Calculated properties

oxygen vacancy (V_O) in the vicinity of the GeO2/Ge(111) interface (0.6 Å into the amorphous GeO2 from interface 1, at a site bonded to 2 Ge, Fermi level at the VBM of Ge, against O2 molecules) was studied in HSE06 (remark: one site in one model; not converged with the cell's size; not checked against measurements), where its formation energy, charge state +2 equals 4.39 eV.

Al(CH3)2 on Al-terminated RuAl(100) with 14.9 F atoms per nm² preadsorbed (1.07 nm² cell) was studied in rev-vdW-DF2 (remark: this method missed its lab check on clean surfaces; the surface itself rearranges), where its reaction energy of formation from solid aluminum, gaseous CH4 and gaseous H2 equals -1.03 eV.

Within r²SCAN+rVV10//rev-vdW-DF2, Mo(cyclo[CCHCHCHCH])Cp adsorbed on Mo/Si-terminated tetragonal MoSi2(110) (remark: the same calculation in rev-vdW-DF2 missed its lab check; an adsorbate's ring lies on the surface, and has nearly left its metal) is found to have a reaction energy of formation from solid molybdenum, gaseous CH4 and gaseous H2 of 11.19 eV.

H interstitial near the interface between Al2O3 and In-terminated InP(001) (0.3 Å into the InP from interface 2, the lower cation-terminated (001) face of InP against Al2O3, bonded to 1 O at charge +1, bonded to 1 O at charge -1, Fermi level at the VBM of InP, against H2 molecules) was studied in r²SCAN (remark: one site in one model; the H stays a proton, with its electrons on the stack's own atoms; not converged with the cell's size; not checked against measurements), where its formation energy, charge state -1 equals 1.58 eV.